{"formula": "gas-phase reaction SiH3(StBu) → SiH2 + tBuSH", "xc": "transition-state theory on CCSD(T)//PBE0-D3(BJ)", "remark": "not checked against measurements; the saddle lies below the separated products", "common logarithm of the unimolecular rate coefficient in the high-pressure limit (s⁻¹), 200 °C": -15.0, "common logarithm of the unimolecular rate coefficient in the high-pressure limit (s⁻¹), 300 °C": -10.0, "common logarithm of the unimolecular rate coefficient in the high-pressure limit (s⁻¹), 400 °C": -6.5}